First-principles data

perovskite-type SrTiO<sub>3</sub>, (111) film at +0.5% biaxial strain, space group Cc, pseudocubic axes a ≤ b ≤ c, single domain at 0 K and fixed strain by DFT (PBEsol) (remark: the same calculation in r2SCAN+rVV10 missed its lab check; functionals disagree on how polar it is; seems to include a switch that may be irreversible; the cell is polar, so this may be a frozen ferroelectric's response; its symmetry isn't settled; r2SCAN+rVV10 missed a lab check of how strain shifts anatase's soft mode; omits the quantum motion that keeps real SrTiO3 non-polar) → out-of-plane induced polarization at 1 MV/cm (softer sense) 37.63 μC/cm2, stored energy density at an out-of-plane field of 1 MV/cm in the softer direction 4.03 J/cm³
[Fe(H<sub>2</sub>O)<sub>6</sub>]²⁺(aq) ⇌ [Fe(OH)(H<sub>2</sub>O)<sub>5</sub>]⁺(aq) + H⁺(aq) by PBE0-D3(BJ)/SMD//B3LYP-D4 with no outer waters and a literature proton hydration energy (remark: the same calculation in ωB97M-V/SMD missed its lab check; the method's mean absolute error on like measurements is 4.1 log units) → pKa (25 °C) 9.1
orthorhombic iridium silicide (IrSi) (Pnma), Ir self-interstitial by r2SCAN meta-GGA (remark: not checked against measurements; the perfect crystal would probably distort at 0 K; a lower path may exist; the crystal distorts easily, so it may depend on the cell) → a-axis migration volume 2.0 Å^3, Vineyard attempt frequency along a 42 THz, absolute value of the saddle-point imaginary phonon frequency for diffusion along a 2.0 THz
isolated neutral Si–Pb atom pair, collision: head-on, energy: CM frame, electronic state: lowest found by scalar-relativistic PBE0 (remark: not checked against measurements) → minimum approach distance at an energy of 300 eV 0.835 Å, minimum approach distance at an energy of 1000 eV 0.591 Å, minimum approach distance at an energy of 3000 eV 0.4113 Å
gas-phase dissociative ionization e⁻ + InMe(OAc) → InMe + OAc⁺ (rearranged) + 2 e⁻ by ωB97M-V//ωB97X-D3(BJ) (remark: not checked against measurements) → 0 K thermochemical limit for the reaction 10.56 eV
amorphous In-Zn-O with In:Zn = 1:5, O atom (bonded to 4 Zn; 3.03 Å from the defect) at interstitial H (charge -1; as H on metal; nearest metals Zn at 1.6 Å, Zn at 1.9 Å, Zn at 2.4 Å, Zn at 2.4 Å and Zn at 2.9 Å) by r2SCAN meta-GGA (remark: such values missed their lab check; a learned potential made the glass; usually not the lowest form at this charge) → NQCC C_Q for ¹⁷O -3.04 MHz, quadrupolar asymmetry 0.58
rutile SnO<sub>2</sub>, substitutional Li on the Sn site, q = -3 by r2SCAN meta-GGA → nearest-neighbor Li–O distance (2 O atoms) 2.10 Å, Li–O bond-stretching force constant (2 nearest O neighbours) 0.3 eV/Å², Li–O distance (3rd to 6th nearest O atoms) 2.14 Å, Li–O bond-stretching force constant k (3rd–6th closest O atoms) -0.1 eV/Å²
amorphous In-Ga-Zn oxide (In:Ga:Zn = 1:3:2), O atom (neighbours Ga at 1.84 Å (which has 4 O), Ga at 1.86 Å (5 O), Zn at 1.91 Å (5 O)), defect-free, quenched sample 3, 1 eV broadening, energy scale calibrated to ZnO's measured peak by r2SCAN with a full core hole (remark: not checked against measurements; a learned potential made the glass) → maximum cross-section σ<sub>max</sub> of the 1st of 3 O K-edge absorption peaks 1.00 Mb, maximum cross-section σ<sub>max</sub> of O K-edge absorption peak 2 of 3 0.74 Mb, O K-edge NEXAFS cross section at the 3rd of 3 maxima 0.40 Mb
orthorhombic titanium silicide (TiSi<sub>2</sub>) (Fddd), (111) surface, outer planes as cut: Ti/Ti/Si/Si at depths of 0.0/0.9/1.3/2.2 Å, axes: 4.8 × 8.3 × 8.5 Å by optB88-vdW//rev-vdW-DF2 (remark: not checked against measurements) → E<sub>vac</sub> − E<sub>F</sub> 3.44 eV [lab value: TiSi2 (Fddd): work function 4 eV]
amorphous SiO<sub>2</sub> slab with 4.1 Si-bound CH<sub>3</sub> groups per nm² of surface, etch step (*O)3Si(CH3) + HF(g) + NH3(g) → (*O)2SiF(CH3) + *OH + NH3(g) (HF breaking the Si-O back bond, with NH3 as the proton's relay), at the Si atom initially coordinated to three O at 1.62, 1.64 and 1.67 Å and one C at 1.85 Å, breaking the 1.62 Å bond, 1.45 nm² supercell by HSE06-D3(BJ)//r2SCAN+rVV10 with a CCSD(T) cluster correction (remark: not checked against measurements; a better way to the gas may need less; may include the release of crowding strain; one patch of a glass that a learned potential made; one site of one small amorphous model) → energy required to desorb the volatile reaction product 0.47 eV
thermal ALD of NiAl on Al/Ni-terminated NiAl(110) from Ni(PF3)4, then Al(N(CH3)2)3, then H2, doses: 10 Pa for 2 s then 100 Pa for 10 s then 100 Pa for 10 s, with 5 s purges by a mean-field microkinetic model on rev-vdW-DF2 (worse than guessing on published processes) (remark: this model missed its lab check; no growth of NiAl, with solid AlN favoured; that may be false, as this functional puts deposition too far uphill; not yet steady) → net per-cycle Al growth at 100 °C 0.00 atoms/nm², net per-cycle Ni growth at 100 °C 0.00 atoms/nm²
gas-phase reaction SiCl(CH3)3 + Si(O)(OSiH3)3 → SiCl(CH2)(CH3)2 + Si(OH)(OSiH3)3, second reactant: a molecular model of a non-bridging oxygen, which is an Si-O radical; surface modeled: silica by ωB97X-D3(BJ) → C–H bond distance (reacting bond, first reactant) 1.10 Å, C–H Mayer bond order in the first reactant (reacting bond) 0.93, Hirshfeld charge of the reaction-site C atom in the first reactant -0.24 e
free-standing rutile (P42/mnm) TiO<sub>2</sub>(001) slab with 7 cation layers, bare surfaces by r2SCAN on r2SCAN+rVV10 geometries (remark: not checked against measurements) → surface energy per unit area (mean of both faces) 1.68 J/m2, size of the vacuum-level shift from one face to the other 0.00 eV
HCO on Al-terminated Al<sub>3</sub>Ti(110) by r2SCAN+rVV10//rev-vdW-DF2 (remark: the same calculation in rev-vdW-DF2 missed its lab check) → formation energy relative to CH<sub>4</sub>(g), H<sub>2</sub>O(g) and H<sub>2</sub>(g) 1.55 eV
amorphous In-Zn-O with In:Zn = 1:1, O atom (bonded to 3 In and 1 Zn; to 2 In and 1 Zn without the defect; 3.03 Å from the defect) at interstitial H (charge -1; as a hydroxyl; nearest metals In at 2.6 Å, In at 2.6 Å, Zn at 2.7 Å, In at 2.7 Å and In at 2.9 Å) by r2SCAN meta-GGA (remark: such values missed their lab check; a learned potential made the glass; it may ionize in a larger cell; metals trap two of the electrons, and in HSE06 such forms are almost never as stable as charge +1) → NQCC C_Q for ¹⁷O 1.82 MHz, quadrupolar asymmetry 0.41
a free-standing (101) film of 12 cation layers cut from polar orthorhombic (Pca21) HfO2, polar axis c, bare by r2SCAN+rVV10 (remark: not checked against measurements; it may have no barrier to the lower form; only metastable) → cation Bader charge averaged over cation layer 7 (layer 1 at the positive polar face) 2.66 e, cation Bader charge averaged over cation layer 8 (layer 1 at the positive polar face) 2.66 e, cation Bader charge averaged over cation layer 9 (layer 1 at the positive polar face) 2.66 e, cation Bader charge averaged over cation layer 10 (layer 1 at the positive polar face) 2.67 e, cation Bader charge averaged over cation layer 11 (layer 1 at the positive polar face) 2.64 e, cation Bader charge averaged over cation layer 12 (layer 1 at the positive polar face) 2.59 e